DFT results

formula  symmetry  theory  remark  result
CaYAuIn  P4mm  r2SCAN  -  reflectance trough wavelength 520 nm; reflectivity at the dip 49 %
tetragonal Ti2NiGa2  P4/mbm  r2SCAN  -  density of states at the Fermi level 0.48 per eV per atom
monoclinic Y2Nb4Zn3C3  C2/c  r2SCAN  -  shortest Nb–C bond length 2.15 Å; shortest Y–C bond length 2.50 Å; nearest-neighbour Zn–Zn distance 2.80 Å
K2BaCaCl6  P21/c  r2SCAN  -  band gap Eg neglecting spin-orbit coupling (r2SCAN) 6.14 eV
Ti10FeAs5  I422  r2SCAN  -  enthalpy of formation -0.9 eV atom⁻¹
tetragonal ZrZn2In  P4/mmm  r2SCAN  metallic, and in good metals electrons carry most of the heat  electronic contribution to the thermal conductivity at 300 K (Wiedemann–Franz law) 50 W m-1 K-1; ratio of bulk modulus to shear modulus 1.56; P-wave velocity VP 4.94 km s⁻¹; transverse speed of sound 2.90 km s⁻¹; mean sound speed 3.22 km s⁻¹; characteristic Debye temperature Θ 365 K; minimum lattice thermal conductivity 0.87 W m-1 K-1
triclinic CAs2O5  P1  r2SCAN+rVV10  -  mean atoms-in-molecules (AIM) charge on C 2.35 e; mean atoms-in-molecules (AIM) charge on As 1.86 e; mean atoms-in-molecules (AIM) charge on O -1.21 e
LaNi3AuGa  P2/m  r2SCAN  -  ħω_p (intraband, unscreened) 4.08 eV; minimum unscreened plasma energy over polarizations 3.37 eV; lowest volume plasmon energy Ep 13.22 eV; −ε′/ε″ (633 nm) 0.35; solar absorptivity of the opaque material 37 %; visible transmittance T_vis at a film thickness of 10 nm 26 %
monoclinic Ba3Mg2In4  C2/m  r2SCAN  -  5p-projected electron count per Ba site in the occupied bands 6.0; occupied Ba 5p band centre relative to EF -13.90 eV; 5s-projected electron count per In site in the occupied bands 1.5; occupied In 5s band centre relative to EF -5.19 eV; 5p-projected electron count per In site in the occupied bands 3.0; occupied In 5p band centre relative to EF -1.29 eV
hexagonal BaCo2Ga6Al3  P6/mmm  r2SCAN  -  color coordinate L* 82; a* (CIELAB colour) -1; color parameter b* 1; CIELAB chroma C* 1
tetragonal Np2O2IBr  P4mm  r2SCAN+rVV10  -  E_above_hull 0.0 meV/atom; cohesive energy 5.90 eV atom⁻¹; density ρ 8.70 g/cm³; formation energy per atom including spin-orbit coupling -2.743 eV atom⁻¹
rhombohedral TiNb3Fe8  R3m  r2SCAN  -  shear modulus G 93.8 GPa; Young's modulus E 236 GPa; Poisson coefficient 0.26; density ρ 7.90 g/cm³; bulk modulus under hydrostatic loading 164 GPa; elastic anisotropy index Aᵁ 0.09